Crystal  Space group  Case  Theory  Result  observed
Ga2Nb3Ti  Cmmm, No. 65  -  PBEsol  a-axis lattice constant 3.561 angstrom; b 12.99 angstrom; c-axis length 4.213 angstrom; volumetric mass density 7.942 g/cm3; avg. NN distance rNN 2.757 angstrom; shortest interatomic distance d_min 2.756 angstrom  -
TaFeRhZn  F-43m  Nb substituting for Ta, 1 in 8  r2SCAN  a-axis lattice constant 6.021 angstrom; average nearest-neighbor distance at the 8-coordinate dopant site 2.610 angstrom; ΔV_atom/V_atom 0.029 %  -
Ba6NO3F2  C2/m, No. 12  -  r2SCAN  a-axis lattice constant 6.823 angstrom; b 11.85 angstrom; c-axis length 6.854 angstrom; volumetric mass density 5.882 g/cm3; avg. NN distance rNN 2.724 angstrom; conventional unit cell angle β 109.8 deg  -
Pb4S3Se  Cmmm, No. 65  -  r2SCAN  a-axis lattice constant 8.521 angstrom; b 12.05 angstrom; c-axis length 4.261 angstrom  -
VRuRhZn  F-43m  Mo substituting for V, 1 in 8  r2SCAN  a-axis lattice constant 5.977 angstrom; average nearest-neighbor distance at the 8-coordinate dopant site 2.609 angstrom; ΔV_atom/V_atom 0.804 %  -
Ba2MgPtO6  Fm-3m  -  r2SCAN  a-axis lattice constant 8.087 angstrom  -
NiMo2W3  Amm2, No. 38  -  r2SCAN  a-axis lattice constant 4.360 angstrom; b 3.229 angstrom; c-axis length 12.80 angstrom; volumetric mass density 14.78 g/cm3; avg. NN distance rNN 2.634 angstrom; shortest interatomic distance d_min 2.619 angstrom  -
In5GaN6  P2  Sn substituting for In (site 2 of 3), 1 in 10  r2SCAN  a-axis lattice constant 4.915 angstrom; b 4.914 angstrom; c-axis length 7.829 angstrom; average nearest-neighbor distance at the 4-coordinate dopant site 2.119 angstrom; ΔV_atom/V_atom 0.626 %  -
ZnHgCd2Te4  P-42m, No. 111  -  HSE06  a-axis lattice constant 6.454 angstrom; c-axis length 6.460 angstrom  -
indium antimonide-IV  Cmcm, No. 63  -  PBEsol  a-axis lattice constant 6.031 angstrom; b 6.145 angstrom; c-axis length 17.64 angstrom  -
ZnNa2Ge2Se6  Fmmm, No. 69  Zn-site Li (Li_Zn), sublattice concentration 1/4  r2SCAN  a-axis lattice constant 11.09 angstrom; b 11.05 angstrom; c-axis length 18.93 angstrom; average nearest-neighbor distance at the 4-coordinate dopant site 2.582 angstrom; ΔV_atom/V_atom -0.501 %  -
CdZn3S3Te  Cm  -  HSE06  a-axis lattice constant 15.05 angstrom; b 4.010 angstrom; c-axis length 6.996 angstrom; volumetric mass density 4.720 g/cm3; avg. NN distance rNN 2.436 angstrom; conventional unit cell angle β 117.5 deg  -
chalcopyrite CdSiAs2  I-42d  Ge substituting for Cd, 1 in 10  HSE06  a-axis lattice constant 5.945 angstrom; c-axis length 10.90 angstrom; average nearest-neighbor distance at the 4-coordinate dopant site 2.682 angstrom; ΔV_atom/V_atom 0.378 %  -
Al5Ga3As7Sb  Cm, No. 8  -  r2SCAN  a-axis lattice constant 13.45 angstrom; b 4.058 angstrom; c-axis length 14.05 angstrom  -
Zn5S2SeTe2  R3m, No. 160  -  r2SCAN  a-axis lattice constant 4.061 angstrom; c-axis length 49.76 angstrom  -
Mo4W3Nb4  C2/m, No. 12  -  r2SCAN  a-axis lattice constant 28.80 angstrom; b 4.530 angstrom; c-axis length 2.778 angstrom; volumetric mass density 12.00 g/cm3; avg. NN distance rNN 2.757 angstrom; conventional unit cell angle β 93.61 deg  -
In3Mg2  R-3m, No. 166  -  r2SCAN  a-axis lattice constant 3.453 angstrom; c-axis length 34.78 angstrom  -
Sr2Cu4AlGe3  C222  Pd substituting for Cu (site 3 of 3), 1 in 12  r2SCAN  a-axis lattice constant 5.983 angstrom; b 5.980 angstrom; c-axis length 10.32 angstrom; average nearest-neighbor distance at the 5-coordinate dopant site 2.556 angstrom; ΔV_atom/V_atom 0.654 %  -
orthorhombic silicon diselenide  -  Si-site Re (Re_Si), sublattice concentration 1/16  r2SCAN+D3(BJ)  a-axis lattice constant 5.913 angstrom; b 9.705 angstrom; c-axis length 5.874 angstrom; average nearest-neighbor distance at the 4-coordinate dopant site 2.368 angstrom; ΔV_atom/V_atom 0.169 %  -
kotulskite (palladium monotelluride)  P6_3/mmc, No. 194  Pd-site Bi (Bi_Pd), doped with 4.17% bismuth  r2SCAN  a-axis lattice constant 4.211 angstrom; c-axis length 5.793 angstrom; average nearest-neighbor distance at the 8-coordinate dopant site 3.041 angstrom; ΔV_atom/V_atom 2.386 %  -
MoY3C3  Cmcm, No. 63  Y-site La (La_Y) (site 1 of 2), doped with 16.7% lanthanum  r2SCAN  a-axis lattice constant 8.920 angstrom; b 10.59 angstrom; c-axis length 5.243 angstrom; average nearest-neighbor distance at the 5-coordinate dopant site 2.640 angstrom; ΔV_atom/V_atom 2.992 %  -
vanadium aluminum carbide MAX phase  P6_3/mmc, No. 194  Al-site Sb (Sb_Al), sublattice concentration 1/8  r2SCAN  a-axis lattice constant 2.909 angstrom; c-axis length 13.07 angstrom; average nearest-neighbor distance at the 12-coordinate dopant site 2.829 angstrom; ΔV_atom/V_atom 1.474 %  -
YSeF  P21/m  I substituting for Se (site 4 of 4), 1 in 16  r2SCAN  a-axis lattice constant 10.05 angstrom; b 4.079 angstrom; c-axis length 13.03 angstrom; average nearest-neighbor distance at the 5-coordinate dopant site 3.116 angstrom; ΔV_atom/V_atom 0.785 %  -
double perovskite OsCoSr2O6  I4/m, No. 87  -  r2SCAN  a-axis lattice constant 5.496 angstrom; c-axis length 8.022 angstrom  a = 5.548, c = 7.956 Å (double perovskite)